BiGdO₄ in #15 by r2SCAN and PBEsol => wavenumber ν̃ of the most intense IR line 472 cm-1, IIR of the strongest band 766 km/mol, total intensity of the IR-active modes 4534 km/mol, highest infrared-active longitudinal optical mode frequency 627 cm-1
Ga₂Mn₂S₅ in #164 by r2SCAN+rVV10 and PBEsol+U => wavenumber ν̃ of the most intense IR line 279 cm-1, IIR of the strongest band 1002 km/mol, total intensity of the IR-active modes 2949 km/mol, highest infrared-active longitudinal optical mode frequency 448 cm-1
Cs2UO2Cl4 in C2/m by r2SCAN+rVV10 and r2SCAN => wavenumber ν̃ of the most intense IR line 906 cm-1, IIR of the strongest band 801 km/mol, total intensity of the IR-active modes 1661 km/mol, highest infrared-active longitudinal optical mode frequency 938 cm-1
Ag3NbTe2S2 in Cmm2 by r2SCAN+rVV10 and r2SCAN => wavenumber ν̃ of the most intense IR line 390 cm-1, IIR of the strongest band 205 km/mol, total intensity of the IR-active modes 425 km/mol, highest infrared-active longitudinal optical mode frequency 399 cm-1
TaPtAl in F-43m by r2SCAN => wavenumber ν̃ of the most intense IR line 182 cm-1, IIR of the strongest band 602 km/mol, total intensity of the IR-active modes 786 km/mol, highest infrared-active longitudinal optical mode frequency 296 cm-1
CuYCaS₃ in #63 by r2SCAN => wavenumber ν̃ of the most intense IR line 217 cm-1, IIR of the strongest band 885 km/mol, total intensity of the IR-active modes 2540 km/mol, highest infrared-active longitudinal optical mode frequency 334 cm-1
Tl3PbBr5 in P212121 by r2SCAN+rVV10 and r2SCAN => wavenumber ν̃ of the most intense IR line 53 cm-1, IIR of the strongest band 190 km/mol, total intensity of the IR-active modes 1102 km/mol, highest infrared-active longitudinal optical mode frequency 141 cm-1
hafnium trisulfide in #11 by r2SCAN+rVV10 and r2SCAN => wavenumber ν̃ of the most intense IR line 210 cm-1, IIR of the strongest band 399 km/mol, total intensity of the IR-active modes 805 km/mol, highest infrared-active longitudinal optical mode frequency 531 cm-1
Pu(SO4)(TeO3) in P21/c by r2SCAN+rVV10 and HSE06 => wavenumber ν̃ of the most intense IR line 1099 cm-1, IIR of the strongest band 1313 km/mol, total intensity of the IR-active modes 9160 km/mol, highest infrared-active longitudinal optical mode frequency 1264 cm-1
monoclinic terbium(III) oxide by r2SCAN => wavenumber ν̃ of the most intense IR line 284 cm-1, IIR of the strongest band 864 km/mol, total intensity of the IR-active modes 4068 km/mol, highest infrared-active longitudinal optical mode frequency 626 cm-1
Ge₃SiO₈ in #154 by r2SCAN => wavenumber ν̃ of the most intense IR line 884 cm-1, IIR of the strongest band 1625 km/mol, total intensity of the IR-active modes 7998 km/mol, highest infrared-active longitudinal optical mode frequency 1090 cm-1
CuBiSF₂ in #63 by r2SCAN => wavenumber ν̃ of the most intense IR line 102 cm-1, IIR of the strongest band 575 km/mol, total intensity of the IR-active modes 1723 km/mol, highest infrared-active longitudinal optical mode frequency 453 cm-1
BaAsSe₂ in #5 by r2SCAN+rVV10 and r2SCAN => wavenumber ν̃ of the most intense IR line 252 cm-1, IIR of the strongest band 81.6 km/mol, total intensity of the IR-active modes 511 km/mol, highest infrared-active longitudinal optical mode frequency 265 cm-1
V₂Sr₃O₃S₄ in #173 by r2SCAN+U and HSE06 => wavenumber ν̃ of the most intense IR line 828 cm-1, IIR of the strongest band 1082 km/mol, total intensity of the IR-active modes 6278 km/mol, highest infrared-active longitudinal optical mode frequency 862 cm-1
CdCu₂SiTeS₃ in #8 by r2SCAN => wavenumber ν̃ of the most intense IR line 454 cm-1, IIR of the strongest band 603 km/mol, total intensity of the IR-active modes 2218 km/mol, highest infrared-active longitudinal optical mode frequency 505 cm-1
TiLaLiO₄ in #129 by r2SCAN => wavenumber ν̃ of the most intense IR line 299 cm-1, IIR of the strongest band 2578 km/mol, total intensity of the IR-active modes 8607 km/mol, highest infrared-active longitudinal optical mode frequency 886 cm-1
CaMn(HAsO4)2·2H2O in P-1 by r2SCAN+U+rVV10 and HSE06 => wavenumber ν̃ of the most intense IR line 2972 cm-1, IIR of the strongest band 3872 km/mol, total intensity of the IR-active modes 19238 km/mol, highest infrared-active longitudinal optical mode frequency 3666 cm-1
PN2H in P2/c by r2SCAN => wavenumber ν̃ of the most intense IR line 1307 cm-1, IIR of the strongest band 628 km/mol, total intensity of the IR-active modes 4466 km/mol, highest infrared-active longitudinal optical mode frequency 3495 cm-1
Bi₂AgSbO₆ in #146 by r2SCAN => wavenumber ν̃ of the most intense IR line 144 cm-1, IIR of the strongest band 1573 km/mol, total intensity of the IR-active modes 9037 km/mol, highest infrared-active longitudinal optical mode frequency 625 cm-1
H₁₄SiC₄N₂F₆ in #2 by r2SCAN+rVV10 and r2SCAN => wavenumber ν̃ of the most intense IR line 3329 cm-1, IIR of the strongest band 1600 km/mol, total intensity of the IR-active modes 7382 km/mol, highest infrared-active longitudinal optical mode frequency 3449 cm-1
InRuNbMg in #216 by r2SCAN => wavenumber ν̃ of the most intense IR line 168 cm-1, IIR of the strongest band 2763 km/mol, total intensity of the IR-active modes 3001 km/mol, highest infrared-active longitudinal optical mode frequency 315 cm-1
rhombohedral ULu₆O₁₂ by r2SCAN => wavenumber ν̃ of the most intense IR line 344 cm-1, IIR of the strongest band 4884 km/mol, total intensity of the IR-active modes 15709 km/mol, highest infrared-active longitudinal optical mode frequency 667 cm-1
WAlLaO₆ in #149 by r2SCAN => wavenumber ν̃ of the most intense IR line 494 cm-1, IIR of the strongest band 2622 km/mol, total intensity of the IR-active modes 10152 km/mol, highest infrared-active longitudinal optical mode frequency 786 cm-1
silver cadmium iodide in #121 by r2SCAN+rVV10 and r2SCAN => wavenumber ν̃ of the most intense IR line 110 cm-1, IIR of the strongest band 89.6 km/mol, total intensity of the IR-active modes 331 km/mol, highest infrared-active longitudinal optical mode frequency 153 cm-1